## Hf on Ni's site in amorphous Ni50Ta50, mean over sites
RPBE on r2SCAN geometries results
remark: not checked against measurements; a learned potential made the glass; some hops differ from the host atom's; only 2 sites gave a value; sites were chosen for an easy hop of the host's atom
binding energy with an adjacent nickel vacancy, positive when binding is favorable: 0.29 eV